Computed values

- Zr₁₅O₂₉(TeO₃) [P1, triclinic]: PBE0 energy of formation -3.44 eV per atom
- BaPb₄Zr₂Ti₃O₁₅ [Pm, monoclinic]: HSE06 calculated band gap 3.56 eV
- Mn₃Si₂Se₆ [P3̄1c, trigonal]: r²SCAN+rVV10 shear modulus 30 GPa, Young's modulus 75 GPa
- Ag₅Hg [Cmmm, orthorhombic]: r²SCAN+rVV10 net moment 0.00 μB per atom
- TcSi₁₅C₁₆ [I4̄3m, cubic]: HSE06 calculated band gap 0.77 eV
- Hf₃Nb₂Al₃ [P6₃/mcm, hexagonal]: PBEsol mean energy of a set of vacancies 2.76 eV
- CsPrZnTe3 [Cmcm]: r²SCAN+rVV10 density 5.33 g/cm³, energy above competing phases -2 meV/atom [experiment: density = 5.379 g/cm³ (orthorhombic, 153 K, calculated from X-ray cell)]
- ZrPd6Au5 [Cmmm]: r2SCAN shear modulus 49 GPa, Young's modulus 133 GPa
- Zr₅Sb₄ (101̄0) surface [P6₃/mcm, hexagonal]: r2SCAN adsorption energy of H by r2SCAN -1.35 eV
- CaAl2Si2-type BaMg2As2 [P-3m1], start: r²SCAN: G0W0@r²SCAN least direct gap by G0W0 from r2SCAN 2.58 eV, excess of the least direct gap over the band gap by G0W0 from r2SCAN 0.51 eV
- ZrSi₂₆C₂₇ (100) surface [F4̄3m, cubic]: r2SCAN (remark: may be polar) surface energy 3.46 J/m²
- ZrGeO4 [I41/a]: r²SCAN, Reuss's bound at 300 K Reuss bulk modulus at 300 K by r2SCAN 216.7 GPa [experiment: bulk modulus = 238 GPa]